DFT results

[r²SCAN with HSE06 band edges] Gd on InAs(001) (remark: this method failed a lab check: a barrier's change between two contacts on one III–V crystal; this method failed a lab check: a barrier's change between two nitrides or other such compounds on Si or Ge; 4f levels left out): barrier height ΦBn = -0.67 eV, barrier height ΦBp = 0.92 eV
[r²SCAN+rVV10] palladium(111)/SnO2-terminated barium stannate (001) (cubic perovskite structure): interfacial distance = 2.19 angstrom